Fe1 Pt3 (I4/mmm), (100) surface plane, 5.8 Å film by DFT (LDA) → magnetic moment 1.03 μB per atom
ordered Ba0.25Sr0.75O (Pm-3m), phosphorus-for-oxygen substitution (next to 6 Sr), 1 in 16 by r2SCAN+D4 → substitution energy 5.91 eV
HfGaTl2 (Fmmm) by BEEF-vdW → electronic DOS in a window of about ±0.4 eV centered on the Fermi energy 0.455 states/eV per atom
C2 Nb3 P2 Ti1 (P3m1) by MACE-MPA-0 (machine-learned potential) → c44 164.7 GPa, Poisson's ratio (Hill) 0.263, polycrystalline longitudinal sound velocity 7.953 km/s, polycrystalline transverse sound velocity 4.508 km/s, Debye characteristic temperature from elastic data 628.3 K
Al1 As1 Ga1 N1 (Cm) by DFT-PBEsol → electronic DOS in a window of about ±0.4 eV centered on the Fermi energy 0.072 states/eV per atom
delafossite copper aluminum oxide (R-3m), antimony-for-copper substitution, 1 in 13 by WC → total magnetic moment per cell 2 Bohr magnetons, maximum local spin moment 0.498 Bohr magnetons
Ca3Cu4 (R-3), neutral N interstitial, 28-atom cell by DFT-PBEsol → maximum host-atom displacement Δr_max 0.535 Å
Ca1 Mg6 Zn6 (P6/mmm), cadmium-for-magnesium substitution (15-fold site), 1 in 18 by DFT-PBEsol → electronic DOS in a window of about ±0.4 eV centered on the Fermi energy 0.309 states/eV per atom
P2 Pd1 Si3 (P1), indium-for-silicon substitution (site 6 of 6), 1 in 18 by SCAN (remark: doubtful: it includes the strain energy of another functional's geometry) → substitution energy 1.15 eV
ordered Sb2Se0.5Te2.5 (R3m), phosphorus-for-selenium substitution, 1 in 4 by r2SCAN+D3(BJ) → unit-cell edge length a 4.209 Å, lattice parameter c 60.84 Å, average distance from the dopant site to its 3 nearest neighbors 2.669 Å, volume change per atom -1.731 %
VMoCu10 (C2/m) by DFT-r2SCAN (remark: doubtful) → calculated band gap 0.00 eV
Co7 Ge6 Hf4 (Im-3m), cadmium-for-germanium substitution, 1 in 12 by DFT-HSE06 → electronic DOS in a window of about ±0.4 eV centered on the Fermi energy 0.115 states/eV per atom